DFT results

When cleavage through a sheet of As on Ru sites in the (0001) plane of ruthenium [P63/mmc, #194] (1 As per 4 primitive in-plane unit cells (planar density 3.95 × 10¹⁴ cm⁻²), electrically neutral cell, fracture plane between layers initially 2.13 Å apart) is calculated with RPBE on rescaled r2SCAN geometries (remark: the same calculation in r2SCAN missed its lab check; may be of another magnetic state), the E_seg per As atom (bulk → relaxed cleavage surface, negative values weaken cohesion) is -1.89 eV and the relative change in relaxed work of separation with respect to the pure crystal is -24.0 %.